| Compound | Symmetry | Case | Theory | Mean density of states in a window of roughly ±0.2 eV centred on E$_{F}$ [states/eV per atom] |
|---|---|---|---|---|
| Zr2Zn3 | Fdd2 | (100) surface, 4.6 Å film | optPBE-vdW | 0.931 |